First-principles data

## NiAl6 in R-3, (0001) surface, 11.2 Å film
EAM (force field) results
surface formation energy: 1.0 J m-2

## AsS2Y3 (100) surface in No. 71, thickness t = 5.9 Å
rev-vdW-DF2 results
remark: doubtful: it includes the strain energy of another functional's geometry
surface formation energy: 1.4 J m-2

## GaPd2Y2 (101) surface in No. 127, thickness t = 11.5 Å
r²SCAN+D3(BJ)-ATM results
remark: doubtful: it includes the strain energy of another functional's geometry
surface formation energy: 1.4 J m-2

## InPtRhSc (100) surface in No. 119, thickness t = 8.5 Å
DFT (r2SCAN) results
surface formation energy: 1.5 J m-2

## NbRu3Ti2 (110) surface in No. 123, thickness t = 8.7 Å
DFT (r2SCAN) results
surface formation energy: 2.5 J m-2

## CoPdP in P4/nmm, (100) surface, 7.1 Å film
DFT-PBEsol results
surface formation energy: 1.9 J m-2

## Ni4Zn (10-11) surface in No. 166, thickness t = 6.5 Å
DFT (r2SCAN) results
surface formation energy: 2.1 J m-2

## AuLiS2 (100) surface in No. 12, thickness t = 13.4 Å
DFT-PBEsol results
surface formation energy: 0.2 J m-2